Simulation summary

Q: What does r²SCAN give for the InMo3S3(10-10) surface (space group P6_3/m)?
A: The r²SCAN adsorption energy of O is 1.39 eV, the r²SCAN adsorption energy of C is 3.65 eV and the r2SCAN adsorption energy of C relative to that of O is 2.256 eV.

Q: What does r2SCAN+rVV10 give for Cu2MgSiS4 (space group I-42m)?
A: The volumetric mass density is 3.47 g cm⁻³, the signed distance to the hull of all other phases (positive above) is 9 meV per atom and the cohesive energy Ec is 4.25 eV per atom.
Experiment gives Cu2MgSiS4 (orthorhombic, Pmn21) a density of 3.392 g/cm³ (from X-ray cell).